Computed values

* Ba$_{3}$HfTi$_{2}$O$_{9}$ [Amm2], -2.25% biaxial strain in the (010) plane, other dimensions held: PBEsol hole effective mass m$_{h}$* harmonically averaged over directions 1.223 m_e, E$_{strain}$ 17.51 meV/atom, average in-plane stress (tensile positive) -9.518 GPa
* CoPt$_{3}$GeSi$_{3}$ [Pm], -0.8% biaxial strain in the (010) plane: r2SCAN d$_{max}$ from Co to its first coordination shell 2.977 angstrom, ε$_{zz}$ (z normal to the (010) plane) 0.878 %
* ZrCo$_{5}$ [Cmmm]: MACE-MPA-0 (machine-learned potential) (remark: without LO-TO splitting) top zone-centre optical mode 247 cm^-1
* Ni$_{7}$Ge$_{3}$Si [P$\bar{6}$m2]: PBEsol DOS within ~0.4 eV of E$_{F}$ 0.520 states/eV per atom